Simulation summary

CH6F6N3Sb [R-3m] by r2SCAN+D3(BJ) (remark: doubtful) => orientationally averaged effective hole mass (harmonic average) 6.041 mₑ
Ag2GeSiTe4 [Fmm2], uniaxial strain ε = -2% along [001] by HSE => average volume per atom 30.7 Å^3/atom